Calculated properties

Within binary-encounter-Bethe (BEB) theory on Hartree-Fock orbitals with an ωB97M-V threshold, gaseous WCl5(NCMe) (name: (acetonitrile)pentachlorotungsten) (remark: not checked against measurements; its ionization threshold is unsure; Hartree-Fock's electronic state may differ from DFT's) is found to have a Maxwellian electron-impact ionization rate coefficient at Te = 2 eV of 5e-16 m³/s, a Maxwellian electron-impact ionization rate coefficient at Te = 3 eV of 4.4e-15 m³/s, a Maxwellian electron-impact ionization rate coefficient at Te = 5 eV of 3.1e-14 m³/s and a Maxwellian electron-impact ionization rate coefficient at Te = 10 eV of 1.7e-13 m³/s. gaseous SeCl(OEt) (name: chloro(ethoxo)selenium) was studied in binary-encounter-Bethe (BEB) theory on Hartree-Fock orbitals with an ωB97M-V threshold (remark: not checked against measurements), where its Maxwellian electron-impact ionization rate coefficient at Te = 2 eV equals 3.8e-16 m³/s, its Maxwellian electron-impact ionization rate coefficient at Te = 3 eV equals 2.8e-15 m³/s, its Maxwellian electron-impact ionization rate coefficient at Te = 5 eV equals 1.7e-14 m³/s and its Maxwellian electron-impact ionization rate coefficient at Te = 10 eV equals 9.1e-14 m³/s. gaseous Fe(PF3) (name: (trifluorophosphine)iron) was studied in binary-encounter-Bethe (BEB) theory on Hartree-Fock orbitals with an ωB97M-V threshold (remark: not checked against measurements; Hartree-Fock's electronic state may differ from DFT's; a ground state's spin is unsure), where its Maxwellian electron-impact ionization rate coefficient at Te = 2 eV equals 1e-15 m³/s, its Maxwellian electron-impact ionization rate coefficient at Te = 3 eV equals 4.5e-15 m³/s, its Maxwellian electron-impact ionization rate coefficient at Te = 5 eV equals 1.8e-14 m³/s and its Maxwellian electron-impact ionization rate coefficient at Te = 10 eV equals 6.7e-14 m³/s. Within binary-encounter-Bethe (BEB) theory on Hartree-Fock orbitals with an ωB97M-V threshold, gaseous NbO2(OH) (name: hydroxodioxoniobium) (remark: not checked against measurements; Hartree-Fock's electronic state may differ from DFT's) is found to have a Maxwellian electron-impact ionization rate coefficient at Te = 2 eV of 1e-16 m³/s, a Maxwellian electron-impact ionization rate coefficient at Te = 3 eV of 1e-15 m³/s, a Maxwellian electron-impact ionization rate coefficient at Te = 5 eV of 8.2e-15 m³/s and a Maxwellian electron-impact ionization rate coefficient at Te = 10 eV of 4.9e-14 m³/s. Within binary-encounter-Bethe (BEB) theory on Hartree-Fock orbitals with an ωB97M-V threshold, gaseous TeHMe (name: hydrido(methyl)tellurium) (remark: not checked against measurements) is found to have a Maxwellian electron-impact ionization rate coefficient at Te = 2 eV of 6.6e-16 m³/s, a Maxwellian electron-impact ionization rate coefficient at Te = 3 eV of 3.9e-15 m³/s, a Maxwellian electron-impact ionization rate coefficient at Te = 5 eV of 1.9e-14 m³/s and a Maxwellian electron-impact ionization rate coefficient at Te = 10 eV of 7.9e-14 m³/s. Within binary-encounter-Bethe (BEB) theory on Hartree-Fock orbitals with an ωB97M-V threshold, gaseous SiCl2(OMe) (name: dichloro(methoxo)silicon) (remark: not checked against measurements) is found to have a Maxwellian electron-impact ionization rate coefficient at Te = 2 eV of 2.8e-16 m³/s, a Maxwellian electron-impact ionization rate coefficient at Te = 3 eV of 2.2e-15 m³/s, a Maxwellian electron-impact ionization rate coefficient at Te = 5 eV of 1.5e-14 m³/s and a Maxwellian electron-impact ionization rate coefficient at Te = 10 eV of 8.3e-14 m³/s. gaseous Sn(NH2) (name: amidotin) was studied in binary-encounter-Bethe (BEB) theory on Hartree-Fock orbitals with an ωB97M-V threshold (remark: not checked against measurements), where its Maxwellian electron-impact ionization rate coefficient at Te = 2 eV equals 1.3e-15 m³/s, its Maxwellian electron-impact ionization rate coefficient at Te = 3 eV equals 5.8e-15 m³/s, its Maxwellian electron-impact ionization rate coefficient at Te = 5 eV equals 2.3e-14 m³/s and its Maxwellian electron-impact ionization rate coefficient at Te = 10 eV equals 7.8e-14 m³/s. gaseous ZrF2(NH2) (name: amidodifluorozirconium) was studied in binary-encounter-Bethe (BEB) theory on Hartree-Fock orbitals with an ωB97M-V threshold (remark: not checked against measurements; Hartree-Fock's electronic state may differ from DFT's), where its Maxwellian electron-impact ionization rate coefficient at Te = 2 eV equals 4.7e-16 m³/s, its Maxwellian electron-impact ionization rate coefficient at Te = 3 eV equals 2.4e-15 m³/s, its Maxwellian electron-impact ionization rate coefficient at Te = 5 eV equals 1.2e-14 m³/s and its Maxwellian electron-impact ionization rate coefficient at Te = 10 eV equals 5.4e-14 m³/s. Within binary-encounter-Bethe (BEB) theory on Hartree-Fock orbitals with an ωB97M-V threshold, gaseous Ge(OH)4 (name: tetrahydroxygermane) (remark: not checked against measurements) is found to have a Maxwellian electron-impact ionization rate coefficient at Te = 2 eV of 6.7e-17 m³/s, a Maxwellian electron-impact ionization rate coefficient at Te = 3 eV of 8.1e-16 m³/s, a Maxwellian electron-impact ionization rate coefficient at Te = 5 eV of 7.3e-15 m³/s and a Maxwellian electron-impact ionization rate coefficient at Te = 10 eV of 4.9e-14 m³/s. gaseous ZnClBr (name: bromochlorozinc) was studied in binary-encounter-Bethe (BEB) theory on Hartree-Fock orbitals with an ωB97M-V threshold (remark: not checked against measurements), where its Maxwellian electron-impact ionization rate coefficient at Te = 2 eV equals 2.2e-16 m³/s, its Maxwellian electron-impact ionization rate coefficient at Te = 3 eV equals 2e-15 m³/s, its Maxwellian electron-impact ionization rate coefficient at Te = 5 eV equals 1.4e-14 m³/s and its Maxwellian electron-impact ionization rate coefficient at Te = 10 eV equals 7.1e-14 m³/s. Within binary-encounter-Bethe (BEB) theory on Hartree-Fock orbitals with an ωB97M-V threshold, gaseous SnF4(py) (name: tetrafluoro(pyridine)tin) (remark: not checked against measurements) is found to have a Maxwellian electron-impact ionization rate coefficient at Te = 2 eV of 1.2e-16 m³/s, a Maxwellian electron-impact ionization rate coefficient at Te = 3 eV of 1.3e-15 m³/s, a Maxwellian electron-impact ionization rate coefficient at Te = 5 eV of 1.2e-14 m³/s and a Maxwellian electron-impact ionization rate coefficient at Te = 10 eV of 8e-14 m³/s. Within binary-encounter-Bethe (BEB) theory on Hartree-Fock orbitals with an ωB97M-V threshold, gaseous Ti(NH2)3(NMe2) (name: triamido(dimethylamido)titanium) (remark: not checked against measurements; Hartree-Fock's electronic state may differ from DFT's) is found to have a Maxwellian electron-impact ionization rate coefficient at Te = 2 eV of 6.4e-16 m³/s, a Maxwellian electron-impact ionization rate coefficient at Te = 3 eV of 4.4e-15 m³/s, a Maxwellian electron-impact ionization rate coefficient at Te = 5 eV of 2.6e-14 m³/s and a Maxwellian electron-impact ionization rate coefficient at Te = 10 eV of 1.3e-13 m³/s. gaseous ZnMe(vinyl) (name: methyl(vinyl)zinc) was studied in binary-encounter-Bethe (BEB) theory on Hartree-Fock orbitals with an ωB97M-V threshold (remark: not checked against measurements), where its Maxwellian electron-impact ionization rate coefficient at Te = 2 eV equals 3.4e-16 m³/s, its Maxwellian electron-impact ionization rate coefficient at Te = 3 eV equals 2.5e-15 m³/s, its Maxwellian electron-impact ionization rate coefficient at Te = 5 eV equals 1.5e-14 m³/s and its Maxwellian electron-impact ionization rate coefficient at Te = 10 eV equals 7.7e-14 m³/s. Within binary-encounter-Bethe (BEB) theory on Hartree-Fock orbitals with an ωB97M-V threshold, gaseous Mo(dmae) (name: (2-dimethylaminoethoxo)molybdenum) (remark: not checked against measurements; Hartree-Fock's electronic state may differ from DFT's) is found to have a Maxwellian electron-impact ionization rate coefficient at Te = 2 eV of 2.3e-15 m³/s, a Maxwellian electron-impact ionization rate coefficient at Te = 3 eV of 9.2e-15 m³/s, a Maxwellian electron-impact ionization rate coefficient at Te = 5 eV of 3.7e-14 m³/s and a Maxwellian electron-impact ionization rate coefficient at Te = 10 eV of 1.5e-13 m³/s. gaseous SiF2Br2 (name: dibromodifluorosilane) was studied in binary-encounter-Bethe (BEB) theory on Hartree-Fock orbitals with an ωB97M-V threshold (remark: not checked against measurements), where its Maxwellian electron-impact ionization rate coefficient at Te = 2 eV equals 1.5e-16 m³/s, its Maxwellian electron-impact ionization rate coefficient at Te = 3 eV equals 1.6e-15 m³/s, its Maxwellian electron-impact ionization rate coefficient at Te = 5 eV equals 1.2e-14 m³/s and its Maxwellian electron-impact ionization rate coefficient at Te = 10 eV equals 6.9e-14 m³/s. gaseous SrCl2 (name: strontium dichloride) was studied in binary-encounter-Bethe (BEB) theory on Hartree-Fock orbitals with an ωB97M-V threshold (remark: not checked against measurements), where its Maxwellian electron-impact ionization rate coefficient at Te = 2 eV equals 4.6e-16 m³/s, its Maxwellian electron-impact ionization rate coefficient at Te = 3 eV equals 3.7e-15 m³/s, its Maxwellian electron-impact ionization rate coefficient at Te = 5 eV equals 2.2e-14 m³/s and its Maxwellian electron-impact ionization rate coefficient at Te = 10 eV equals 9.7e-14 m³/s. gaseous Al(SiMe3)Cl (name: chloro(trimethylsilyl)aluminium) was studied in binary-encounter-Bethe (BEB) theory on Hartree-Fock orbitals with an ωB97M-V threshold (remark: not checked against measurements), where its Maxwellian electron-impact ionization rate coefficient at Te = 2 eV equals 1.1e-15 m³/s, its Maxwellian electron-impact ionization rate coefficient at Te = 3 eV equals 6.2e-15 m³/s, its Maxwellian electron-impact ionization rate coefficient at Te = 5 eV equals 3.2e-14 m³/s and its Maxwellian electron-impact ionization rate coefficient at Te = 10 eV equals 1.5e-13 m³/s. gaseous GaBrI (name: bromoiodogallium) was studied in binary-encounter-Bethe (BEB) theory on Hartree-Fock orbitals with an ωB97M-V threshold (remark: not checked against measurements), where its Maxwellian electron-impact ionization rate coefficient at Te = 2 eV equals 5.7e-16 m³/s, its Maxwellian electron-impact ionization rate coefficient at Te = 3 eV equals 4.2e-15 m³/s, its Maxwellian electron-impact ionization rate coefficient at Te = 5 eV equals 2.4e-14 m³/s and its Maxwellian electron-impact ionization rate coefficient at Te = 10 eV equals 1.1e-13 m³/s. Within binary-encounter-Bethe (BEB) theory on Hartree-Fock orbitals with an ωB97M-V threshold, gaseous RhHF2 (name: difluorohydridorhodium) (remark: not checked against measurements; Hartree-Fock's electronic state may differ from DFT's) is found to have a Maxwellian electron-impact ionization rate coefficient at Te = 2 eV of 3.4e-17 m³/s, a Maxwellian electron-impact ionization rate coefficient at Te = 3 eV of 4.3e-16 m³/s, a Maxwellian electron-impact ionization rate coefficient at Te = 5 eV of 4.2e-15 m³/s and a Maxwellian electron-impact ionization rate coefficient at Te = 10 eV of 3e-14 m³/s. gaseous SiMe(OMe) (name: methoxo(methyl)silicon) was studied in binary-encounter-Bethe (BEB) theory on Hartree-Fock orbitals with an ωB97M-V threshold (remark: not checked against measurements), where its Maxwellian electron-impact ionization rate coefficient at Te = 2 eV equals 4.9e-16 m³/s, its Maxwellian electron-impact ionization rate coefficient at Te = 3 eV equals 3e-15 m³/s, its Maxwellian electron-impact ionization rate coefficient at Te = 5 eV equals 1.6e-14 m³/s and its Maxwellian electron-impact ionization rate coefficient at Te = 10 eV equals 7.7e-14 m³/s. gaseous GeH3(NHtBu) (name: (tert-butylamino)germane) was studied in binary-encounter-Bethe (BEB) theory on Hartree-Fock orbitals with an ωB97M-V threshold (remark: not checked against measurements), where its Maxwellian electron-impact ionization rate coefficient at Te = 2 eV equals 4e-16 m³/s, its Maxwellian electron-impact ionization rate coefficient at Te = 3 eV equals 3.1e-15 m³/s, its Maxwellian electron-impact ionization rate coefficient at Te = 5 eV equals 2.1e-14 m³/s and its Maxwellian electron-impact ionization rate coefficient at Te = 10 eV equals 1.1e-13 m³/s. Within binary-encounter-Bethe (BEB) theory on Hartree-Fock orbitals with an ωB97M-V threshold, gaseous Ti(OiPr) (name: isopropoxotitanium) (remark: not checked against measurements; Hartree-Fock's electronic state may differ from DFT's; a ground state's spin is unsure) is found to have a Maxwellian electron-impact ionization rate coefficient at Te = 2 eV of 1.8e-15 m³/s, a Maxwellian electron-impact ionization rate coefficient at Te = 3 eV of 7.3e-15 m³/s, a Maxwellian electron-impact ionization rate coefficient at Te = 5 eV of 2.9e-14 m³/s and a Maxwellian electron-impact ionization rate coefficient at Te = 10 eV of 1.1e-13 m³/s. gaseous ReO2(OH) (name: hydroxodioxorhenium) was studied in binary-encounter-Bethe (BEB) theory on Hartree-Fock orbitals with an ωB97M-V threshold (remark: not checked against measurements; Hartree-Fock's electronic state may differ from DFT's), where its Maxwellian electron-impact ionization rate coefficient at Te = 2 eV equals 1.4e-16 m³/s, its Maxwellian electron-impact ionization rate coefficient at Te = 3 eV equals 1.1e-15 m³/s, its Maxwellian electron-impact ionization rate coefficient at Te = 5 eV equals 8.1e-15 m³/s and its Maxwellian electron-impact ionization rate coefficient at Te = 10 eV equals 4.7e-14 m³/s. gaseous Ga(Me-amd) (name: (N,N'-dimethylacetamidinato)gallium) was studied in binary-encounter-Bethe (BEB) theory on Hartree-Fock orbitals with an ωB97M-V threshold (remark: not checked against measurements), where its Maxwellian electron-impact ionization rate coefficient at Te = 2 eV equals 9.4e-16 m³/s, its Maxwellian electron-impact ionization rate coefficient at Te = 3 eV equals 5.3e-15 m³/s, its Maxwellian electron-impact ionization rate coefficient at Te = 5 eV equals 2.7e-14 m³/s and its Maxwellian electron-impact ionization rate coefficient at Te = 10 eV equals 1.2e-13 m³/s. gaseous n-C3F7OCH3 (name: heptafluoropropyl methyl ether) was studied in binary-encounter-Bethe (BEB) theory on Hartree-Fock orbitals with an ωB97M-V threshold (remark: not checked against measurements), where its Maxwellian electron-impact ionization rate coefficient at Te = 2 eV equals 3.2e-17 m³/s, its Maxwellian electron-impact ionization rate coefficient at Te = 3 eV equals 4.7e-16 m³/s, its Maxwellian electron-impact ionization rate coefficient at Te = 5 eV equals 5.6e-15 m³/s and its Maxwellian electron-impact ionization rate coefficient at Te = 10 eV equals 4.9e-14 m³/s. Within binary-encounter-Bethe (BEB) theory on Hartree-Fock orbitals with an ωB97M-V threshold, gaseous PGMEA (name: 1-methoxy-2-propyl acetate) (remark: not checked against measurements) is found to have a Maxwellian electron-impact ionization rate coefficient at Te = 2 eV of 1.9e-16 m³/s, a Maxwellian electron-impact ionization rate coefficient at Te = 3 eV of 1.9e-15 m³/s, a Maxwellian electron-impact ionization rate coefficient at Te = 5 eV of 1.6e-14 m³/s and a Maxwellian electron-impact ionization rate coefficient at Te = 10 eV of 1e-13 m³/s. Within binary-encounter-Bethe (BEB) theory on Hartree-Fock orbitals with an ωB97M-V threshold, gaseous AlCl2(StBu) (name: (tert-butanethiolato)dichloroaluminium) (remark: not checked against measurements) is found to have a Maxwellian electron-impact ionization rate coefficient at Te = 2 eV of 4.3e-16 m³/s, a Maxwellian electron-impact ionization rate coefficient at Te = 3 eV of 3.9e-15 m³/s, a Maxwellian electron-impact ionization rate coefficient at Te = 5 eV of 2.7e-14 m³/s and a Maxwellian electron-impact ionization rate coefficient at Te = 10 eV of 1.5e-13 m³/s. gaseous As(NMe2) (name: (dimethylamido)arsenic) was studied in binary-encounter-Bethe (BEB) theory on Hartree-Fock orbitals with an ωB97M-V threshold (remark: not checked against measurements; a ground state's spin is unsure), where its Maxwellian electron-impact ionization rate coefficient at Te = 2 eV equals 7.7e-16 m³/s, its Maxwellian electron-impact ionization rate coefficient at Te = 3 eV equals 4.2e-15 m³/s, its Maxwellian electron-impact ionization rate coefficient at Te = 5 eV equals 2.1e-14 m³/s and its Maxwellian electron-impact ionization rate coefficient at Te = 10 eV equals 9.1e-14 m³/s. gaseous ZrF2Cl (name: chlorodifluorozirconium) was studied in binary-encounter-Bethe (BEB) theory on Hartree-Fock orbitals with an ωB97M-V threshold (remark: not checked against measurements; Hartree-Fock's electronic state may differ from DFT's), where its Maxwellian electron-impact ionization rate coefficient at Te = 2 eV equals 2.6e-16 m³/s, its Maxwellian electron-impact ionization rate coefficient at Te = 3 eV equals 1.7e-15 m³/s, its Maxwellian electron-impact ionization rate coefficient at Te = 5 eV equals 1e-14 m³/s and its Maxwellian electron-impact ionization rate coefficient at Te = 10 eV equals 5.4e-14 m³/s. gaseous P(vinyl)3 (name: trivinylphosphine) was studied in binary-encounter-Bethe (BEB) theory on Hartree-Fock orbitals with an ωB97M-V threshold (remark: not checked against measurements), where its Maxwellian electron-impact ionization rate coefficient at Te = 2 eV equals 7.5e-16 m³/s, its Maxwellian electron-impact ionization rate coefficient at Te = 3 eV equals 5e-15 m³/s, its Maxwellian electron-impact ionization rate coefficient at Te = 5 eV equals 2.8e-14 m³/s and its Maxwellian electron-impact ionization rate coefficient at Te = 10 eV equals 1.3e-13 m³/s. gaseous Ge(O)Me2 (name: dimethyloxogermanium) was studied in binary-encounter-Bethe (BEB) theory on Hartree-Fock orbitals with an ωB97M-V threshold (remark: not checked against measurements), where its Maxwellian electron-impact ionization rate coefficient at Te = 2 eV equals 2.5e-16 m³/s, its Maxwellian electron-impact ionization rate coefficient at Te = 3 eV equals 2e-15 m³/s, its Maxwellian electron-impact ionization rate coefficient at Te = 5 eV equals 1.3e-14 m³/s and its Maxwellian electron-impact ionization rate coefficient at Te = 10 eV equals 6.9e-14 m³/s. Within binary-encounter-Bethe (BEB) theory on Hartree-Fock orbitals with an ωB97M-V threshold, gaseous FeBr2 (name: iron dibromide) (remark: not checked against measurements; Hartree-Fock's electronic state may differ from DFT's) is found to have a Maxwellian electron-impact ionization rate coefficient at Te = 2 eV of 3.4e-16 m³/s, a Maxwellian electron-impact ionization rate coefficient at Te = 3 eV of 2.9e-15 m³/s, a Maxwellian electron-impact ionization rate coefficient at Te = 5 eV of 1.8e-14 m³/s and a Maxwellian electron-impact ionization rate coefficient at Te = 10 eV of 8.8e-14 m³/s.